When a bilayer with ZrNI on top of GeH is calculated with r2SCAN+rVV10, the adhesion energy is 9.24 meV/Å², the interfacial distance is 2.84 angstrom and the interfacial dipole step ΔV is -0.0490 eV.

We ran r2SCAN+rVV10 on MgMoO4(110) (C2/m) grown on MgSiAs2(110) (I-42d) and found that its work of separation (WoS) is 0.565 J/m², its minimum interfacial distance is 1.79 angstrom and its interface dipole barrier is -1.46 eV.